Computed values

Crystal  Case  Method  Remark  Infrared band strength per cell, summed over the two in-plane axes [km/mol]
SiO2(101) (α-cristobalite, 4.9 single silanols/nm²)  band of the bend of OH bonded to Si (mixed with the Si-O stretch of OH bonded to Si; motion of the slab's own bonds; the 3rd highest in wavenumber of 3 such; one mode per cell) at the reacting site after the step O-H* + SiPh(OMe)3 → O-SiPh(OMe)2* + MeOH, 1.6 nm² cell  PBEsol  not checked against measurements; another conformer than in r2SCAN+rVV10; the product may have lower forms; rough, from few k-points  140